DFT results

DFT (PBE) predicts that PdPtNi2 (R-3m) (on the lattice of FePtNi2) has a density of states within about 0.2 eV of the Fermi energy of 1.454 states/eV per atom, a ⟨v_F⟩ of 3.033 10⁵ m/s, a spin polarisation near the Fermi level of -70.30 %, a largest local magnetic moment (spin contribution) of 0.761 μ_B, a Drude ħω_p (rms average over x, y and z) of 6.737 eV and an intraband plasma frequency ω_p (E ∥ ab) of 7.048 eV.
DFT (PBE) predicts that Sr₆PbSnO₂ (P4/mmm, #123) (remark: doubtful: it includes the strain energy of another functional's geometry) has a ΔH_f of -1.44 eV per atom.